Simulation summary

[r2SCAN+rVV10] C2H2 adsorbed on the clean Cu(111) surface, not dissociated, surface concentration 1.14E14 cm-2: min. d(C–Cu), adsorbate C to surface Cu = 2.02 Å, largest-magnitude change in C-C bond length on adsorption (signed) = 0.175 Å, maximum change in C–H bond length upon adsorption = 0.029 Å